r2SCAN+rVV10 run on Mo_4 cluster on the clean α-MoO3(010) surface, lowest form found, unreacted with the surface (remark: this method missed its lab check; an atom lies within the surface; a larger cell may hold a lower, longer shape; the program warned about an electronic state) finished: binding energy per atom against isolated adatoms (positive if bound) = 0.15 eV, energy to detach one atom as an isolated adatom = -0.22 eV, energy per atom relative to the bulk metal = 1.02 eV, binding energy per atom against free atoms (positive if bound) = 4.97 eV, energy to split into adsorbed clusters of 2 and 2 atoms = -0.88 eV